Task: estimate the HSE06 hybrid DFT result for the C_S defect (site 3 of 3) in HgCu2SiS4 [Pmn21, No. 31] (dopant: C, 6.25%).
Answer: theoretical maximum bandgap in the neighbourhood of the Fermi energy 0.979 eV and theoretical gap between the highest occupied and lowest unoccupied levels 0.828 eV